PBE gives modderite (CoAs) a magnetization M of 0.13 Bohr magnetons per atom.
r²SCAN predicts that Mg2VAs2O9 (space group I4cm, no. 108) has a magnetization M of 0.07 Bohr magnetons per atom.
PBEsol+U gives MnS (space group R-3m, no. 166) (at the lattice parameters of MnSe) a magnetization M of 0.00 Bohr magnetons per atom.
PBE+U predicts that Ni2Sn2O7 (space group Fd-3m) has a magnetization M of 0.18 Bohr magnetons per atom.